{"compound": "TmLuOs", "space_group": "#62", "system": "(201) facet", "method": "r2SCAN", "remark": "perhaps lowered by a distortion", "surface energy σ [J m-2]": 1.3}
{"compound": "α-Zr", "system": "(11-20) facet", "observed": "Zr (α (hcp), P63/mmc): mean surface energy 1.9 J/m²", "method": "r2SCAN", "surface energy σ [J m-2]": 1.8}
{"compound": "In2AsSe", "space_group": "#123", "system": "(001) facet", "method": "r2SCAN", "surface energy σ [J m-2]": 0.4}
{"compound": "HfCuSi2", "space_group": "P4/nmm", "system": "(102) surface", "method": "r2SCAN", "surface energy σ [J m-2]": 1.8}
{"compound": "Sc4S", "space_group": "#166", "system": "(01-15) facet", "method": "r2SCAN+rVV10", "surface energy σ [J m-2]": 1.1}
{"compound": "Ca2Pd3Cu", "space_group": "#166", "system": "(02-21) facet", "method": "r2SCAN+rVV10", "surface energy σ [J m-2]": 1.4}
{"compound": "LaInO", "space_group": "#129", "system": "(100) facet", "method": "r2SCAN", "surface energy σ [J m-2]": 0.7}
{"compound": "Ta11WSi24", "space_group": "#5", "system": "(20-1) facet", "method": "r2SCAN", "surface energy σ [J m-2]": 2.2}
{"compound": "Hf12TiN7", "space_group": "#148", "system": "(4-1-32) facet", "method": "r2SCAN", "surface energy σ [J m-2]": 1.7}
{"compound": "Sc3Te", "space_group": "#63", "system": "(041) facet", "method": "r2SCAN+rVV10", "surface energy σ [J m-2]": 1.2}
{"compound": "AcAg", "space_group": "Pm-3m", "system": "(110) surface", "method": "r2SCAN", "surface energy σ [J m-2]": 0.8}
{"compound": "Mg16HfSn7Ge8P32", "space_group": "I-4", "system": "(121) surface", "method": "r2SCAN", "remark": "may be polar", "surface energy σ [J m-2]": 0.9}
{"compound": "GdNi2Zn3", "space_group": "#191", "system": "(10-10) facet", "method": "r2SCAN", "surface energy σ [J m-2]": 1.4}
{"compound": "ThFeCo4", "space_group": "P-6m2", "system": "(21-30) surface", "method": "r2SCAN", "surface energy σ [J m-2]": 1.9}
{"compound": "MgGa2Te4", "space_group": "#82", "system": "(103) facet", "method": "r2SCAN+rVV10", "surface energy σ [J m-2]": 0.5}
{"compound": "Sc5Te8", "space_group": "#12", "system": "(11-1) facet", "method": "r2SCAN", "surface energy σ [J m-2]": 0.3}